Computed values

* Al(CH2CHCH2)(CH3)2 on Al-terminated NiAl(100): rev-vdW-DF2 zero-point energy change on adsorption -0.03 eV, net Bader charge on the adsorbate -1.65 e, work function change on adsorption (one adsorbate per 1.0 nm²) 0.06 eV, highest harmonic wavenumber of the adsorbate 2996 cm-1